First-principles data

Calculations on NbHfBaKO6 in F-43m, #216 with DFT (PBEsol) yield an ε(0) of 69. Calculations on zinc-blende ZnS in F-43m with DFT (PBEsol) yield an ε(0) of 9. Experimentally, ZnS (F-43m) has a static permittivity of 8.3 (β).